Within PBEsol, Cs2HfF6 in P-3m1, No. 164 (keeping the Fr2HfF6 lattice) is found to have an ε_s of 12.1. MgHg3S2Se2 in R-3m was studied in PET-OMAD-S (machine-learned potential), where its formation enthalpy equals -0.40 eV atom⁻¹.